First-principles data

| Crystal | System | Theory | Remark | Arrhenius activation energy of molecular desorption at 250 °C [eV] | log10 of the rate constant for non-dissociative desorption in s⁻¹ at 150 °C | log10 of the rate constant for non-dissociative desorption in s⁻¹ at 250 °C |
|---|---|---|---|---|---|---|
| a-SiO$_{2}$ slab with 4.1 surface OH per nm² | RuO4 adsorbed on a full inhibitor layer of CF3COOH (bound by CF3COOH + OH* → C2O2F3* + H2O; 3.4 per nm²), surface cell area 1.45 nm² | transition-state theory on HSE06-D3(BJ)//r2SCAN+rVV10 | not checked against measurements; one patch of a glass that a learned potential made; the slab has a lower form; with estimated vibrations | 0.28 | 12.1 | 12.7 |